| Compound | Space group | Case | Theory | Result | measured |
|---|---|---|---|---|---|
| Br<sub>2</sub>Ca<sub>2</sub>CuO<sub>2</sub> | - | two-dimensional structure | LDA | density of electronic states g(E) within roughly 0.2 eV on either side of the Fermi level 0.125 states/eV per atom | - |
| ordered Ta<sub>0.75</sub>Nb<sub>0.25</sub>C | C2/m | +3% biaxial strain parallel to (001) | r²SCAN | a 10.80 Å; lattice constant b 3.254 Å; unit-cell parameter c 5.392 Å; volumetric mass density 12.17 g/cm^3; average nearest-neighbour interatomic distance 2.224 Å; shortest Ta–neighbor distance in the first coordination shell 2.217 Å | - |
| MoN<sub>4</sub>W<sub>2</sub>Zr | P2/m | - | PET-OMAD-S (machine-learned potential) | formation energy per atom -0.7 eV/atom | - |
| Ag<sub>3</sub>Pt | Pm-3m | +2.25% (001) biaxial strain, out-of-plane dimension fixed | GGA-PBEsol | wavenumber of the lowest-lying optical phonon at the Brillouin zone centre (negative if imaginary) 101.6 cm-1 | - |
| LaMgO<sub>4</sub>Y | I4mm | - | SCAN | hole effective mass m<sub>h</sub>* harmonically averaged over directions 1.748 mₑ | - |
| CuLiS | F-43m | - | PET-OMAD-S (machine-learned potential) | Hill-averaged shear modulus G<sub>H</sub> 45.03 GPa; aggregate Young's modulus Y (VRH) 112.7 GPa; elastic stiffness coefficient c<sub>11</sub> 122.6 GPa; elastic stiffness coefficient c<sub>12</sub> 52.27 GPa; elastic stiffness coefficient c<sub>44</sub> 53.14 GPa | - |
| GeO<sub>6</sub>Si<sub>2</sub> | C222 | -1.5% biaxial strain parallel to (001) | GGA-PBE | a 5.090 Å; lattice constant b 8.968 Å; unit-cell parameter c 5.803 Å; volumetric mass density 2.819 g/cm^3; average nearest-neighbour interatomic distance 1.634 Å; shortest O–neighbor distance in the first coordination shell 1.617 Å | - |
| Al<sub>2</sub>NP | P-6m2 | - | PBE+D3 | hole effective mass m<sub>h</sub>* harmonically averaged over directions 1.277 mₑ | - |
| ordered In<sub>0.5</sub>Ga<sub>0.5</sub>P | Pmn2<sub>1</sub> | -0.75% biaxial strain parallel to (001) | r²SCAN | mean atomic volume 23 Å^3/atom | - |
| CuBi | R-3m | on the lattice of CuIn | GGA-PBE | density of electronic states g(E) within roughly 0.2 eV on either side of the Fermi level 0.324 states/eV per atom; average v<sub>F</sub> 13.28 10⁵ m/s | - |
| CoFe | R-3m | -0.75% uniaxial strain along [0001] | GGA-PBEsol | average v<sub>F</sub> 2.701 10⁵ m/s; maximum local spin moment 2.370 μB; energy difference ΔE with respect to the unstrained lattice 0.583 meV atom⁻¹; uniaxial tensile stress (negative in compression) -2.129 GPa | unstrained CoFe (Pm-3m): ordered moment = 2.9 μB (for Fe) |
| CsKHCl | P4mm | +2.4% uniaxial strain along [001], other dimensions held | optB88-vdW | calculated VBM–CBM gap 2.9 eV | - |